Computed values

formula	symmetry	case	method	result	measured
CdI2-type nickel dioxide	-	-	r2SCAN+U+rVV10	density 5.21 g/cm³; energy above competing phases 156 meV/atom	-
ordered Hg0.75Zn0.25S	P-43m	gap: own, wavelength: 589, thickness: 500	r2SCAN+rVV10 with independent particles and r2SCAN+rVV10's gap, at long wavelengths	long-wave refractive index by independent particles 3.01; long-wave birefringence by independent particles 0.000	-
MgMo2O4	Fd-3m	u: 3.8, j: 0.4, bands: r2scan, kelvin: 600	r2SCAN+DMFT on the frontier bands at 600 K with U = 3.8 eV and J = 0.4 eV, paramagnetic	paramagnet's gap by DMFT on the frontier bands 1.93 eV; paramagnet's lasting local moment along one axis by DMFT on the frontier bands 2.9 μB	-
ScAsO3	R3c	-	AFQMC on cohesion (with the RPA's size correction)	cohesive energy by AFQMC 5.384 eV per atom; share of the cohesive energy that comes from correlation 44 %	-
W2B3	Imm2	(112) surface	r2SCAN	surface energy 2.44 J/m2	-
SnF3	Fm-3m	-	r2SCAN	volume 20.6 Å³/atom	-
Pd8PbH4	I4/mmm	-	r2SCAN	bulk modulus 162 GPa	-
Ca3Ni7B2	R-3m	-	r2SCAN	logarithmic mean energy of the phonons that couple in r2SCAN 23.4 meV; product of λ and the phonons' mean square energy in r2SCAN 145 meV²	-
Ta2CoB2	Immm	(013) surface	r2SCAN	work function 4.60 eV	-
CeRuB2	Pnma	-	r2SCAN	volume 12.8 Å³/atom	-
Cs2Te5	Cmcm	-	HSE06	calculated band gap 0.91 eV	-
manganese molybdate	C2/c	-	r2SCAN+U	energy of formation -2.05 eV/atom	MnMoO4 (C2/m): formation enthalpy -284.8 kcal/mol (298 K, solution calorimetry)
LaPd2Ga2	P4/nmm	-	r2SCAN	energy of formation -0.87 eV/atom	-
ErNiGeSi2	Cmmm	(131) surface, no spin	r2SCAN	surface energy 1.27 J/m2	-
Cd3MnTe4	Pmm2	(100) surface	r2SCAN+rVV10	surface energy 0.41 J/m2	-
CuAl3As2Se2	P-4m2	-	DD-RSH-CAM with spin-orbit coupling	calculated band gap 2.36 eV	-
Hf4Os5Al	P4/mmm	-	r2SCAN	density 17.14 g/cm³; energy above competing phases 9 meV/atom; cohesive energy 7.67 eV/atom; states at Fermi level 0.18 per eV per atom	-
La4CS3	P2/c	-	r2SCAN+rVV10, harmonic	lowest optical phonon at Γ (negative if imaginary) by r2SCAN 79 cm⁻¹; highest phonon at Γ without the LO shift by r2SCAN 331 cm⁻¹; lowest phonon among the waves that double the cell (negative if imaginary) by r2SCAN 45 cm⁻¹; most imaginary phonon (negative, or 0 if there is none) by r2SCAN 0 cm⁻¹; top of the phonon spectrum by r2SCAN 331 cm⁻¹; mean phonon frequency by r2SCAN 178 cm⁻¹	-
Bi6TeO12	R-3	-	r2SCAN	bulk modulus 70 GPa	-
ThWB4	Cmmm	-	r2SCAN	bulk modulus 235 GPa	-
MnFe2Ga3	P4/mmm	-	r2SCAN	volume 13.2 Å³/atom	-
ordered CdSe0.75S0.25	P-43m	-	r2SCAN+rVV10	net moment 0.00 μB/atom	-
ThCr2Si2-type SrCo2Si2	I4/mmm	-	r2SCAN	density 5.26 g/cm³; energy above competing phases -10 meV/atom; cohesive energy 4.57 eV/atom; states at Fermi level 0.32 per eV per atom	-
LiBaBO3	P2_1/c	-	r2SCAN	net moment 0.00 μB/atom	-